r2SCAN+rVV10 gives a R-3m BaTiF6(10-10)/Pca21 HfO2(100) junction a work of separation of 1.33 J/m2, a closest atomic contact across the interface of 1.85 Å and an interface dipole of -0.723 eV. r2SCAN+rVV10 gives Sn(100) on Sn-ended Zr2SnC(0001) (211 MAX structure) a work of separation of 1.47 J/m2, a work of adhesion (limited to the metal's work of cohesion) of 1.19 J/m2, a contact angle of 0 deg and an interface spacing of 2.96 Å. r2SCAN+rVV10 gives a Fm-3m LiBr(100)/F-43m ThNiSn(110) junction, coincidence cell 2 a work of separation of 0.631 J/m2, a closest atomic contact across the interface of 2.66 Å and an interface dipole of -0.300 eV. r2SCAN+rVV10 gives P63mc CdS(10-10) on I4122 CdAs2(100) a work of separation of 0.493 J/m2, a closest atomic contact across the interface of 2.56 Å and an interface dipole of 0.00690 eV.